First-principles data

According to DFT-r2SCAN, AgBi2InS5 (space group C2/m) has a high-frequency dielectric constant ε∞ of 10.75, a lowest optical phonon frequency of 21 1/cm, a highest Γ-point phonon frequency including LO–TO splitting of 327 1/cm, a maximum refractive index n over all polarization directions of 3.47 and an average Born effective charge of In of 4.40 e.
At the DFT-r2SCAN level, CaSnTe2 (space group P4/mmm) shows a high-frequency dielectric constant ε∞ of 22.42.